First-principles data

* Ru (P63/mmc), solute Mn on the (0001) surface, unreconstructed, with the A step (close-packed, with a square microfacet), on the vicinal (01-19) surface with terraces 10.5 Å wide on average, between A and B steps in turn, one Mn per 8.1 Å of step, relative to Mn in place of a top-layer Ru atom in the terrace's middle: RPBE on rescaled PBEsol geometries (remark: not checked against measurements; a single point with large forces left, so relaxing it would change the energy) relative energy of the solute on a step-edge Ru lattice site -0.21 eV, E_site (solute replacing top-layer Ru at the step foot) 0.11 eV, site energy E_site as an adatom attached to the step edge (bulk reference for the extra host Ru atom) -0.18 eV, E_site (solute adatom on the terrace, μ_Ru = E_bulk per atom) 0.68 eV
* cubic gallium monoarsenide, gallium-site boron paired with arsenic-site oxygen (B_Ga–O_As), charge +1, Cs symmetry, local vibrational mode: the 4th highest of 4: DFT (r2SCAN) (remark: the structure may be metastable in r2SCAN) fractional contribution of the defect's boron atom to the kinetic energy of the mode 0.53, fractional contribution of the defect's oxygen atom to the kinetic energy of the mode 0.29, kinetic energy distribution (KED) fraction for one gallium atom 1.98 Å from the defect's oxygen 0.05, kinetic energy distribution (KED) fraction for the more strongly contributing of 2 As atoms located 2.15 Å from the defect B 0.05, proportion of the vibrational mode's kinetic energy carried by an As neighbour 2.15 Å away from the B of the defect (lesser share of 2 such neighbours) 0.05, angle between ⟨111⟩ and the displacement of the defect B atom 14 deg
* gaseous Mn(O2CH), name: (formato)manganese: G0W0@ωB97X-D3(BJ)//ωB97X-D3(BJ) (remark: not checked against measurements) ionisation energy of occupied level 13, counted from the highest, degenerate levels grouped 17.1 eV, ionisation energy of occupied level 14, counted from the highest, degenerate levels grouped 20.4 eV, ionisation energy of occupied level 15, counted from the highest, degenerate levels grouped 30.5 eV, ionisation energy of occupied level 16, counted from the highest, degenerate levels grouped 33.5 eV
* interstitial H in amorphous In-Sn oxide (In:Sn = 5:1), mean over sites: HISS + transition-state theory with r²SCAN prefactors (remark: a learned potential made the glass; not checked against measurements) base-10 logarithm of the transition-state-theory rate (per second) of the lowest-barrier proton migration step to another O, q = +1, 100 °C 4.5, base-10 logarithm of the transition-state-theory rate (per second) of the lowest-barrier proton migration step to another O, q = +1, 250 °C 6.9, base-10 logarithm of the transition-state-theory rate (per second) of the lowest-barrier proton migration step to another O, q = +1, 400 °C 8.2